Simulation summary

- Au$_{3}$BiTe$_{4}$ (C2/m), fixed Ag$_{3}$BiTe$_{4}$ cell: GGA-PBEsol min. optical phonon freq. at Γ (imag. as negative) -49.03 1/cm
- LaYNiCu (Amm2): PET-OMat-S (machine-learned potential) min. optical phonon freq. at Γ (imag. as negative) 88.75 1/cm
- stannite Cu$_{2}$ZnSiS$_{4}$ (I$\bar{4}$2m): vdW-DF2 min. optical phonon freq. at Γ (imag. as negative) 70.55 1/cm
- Mn$_{2}$C (I4/mcm): r²SCAN min. optical phonon freq. at Γ (imag. as negative) 123.6 1/cm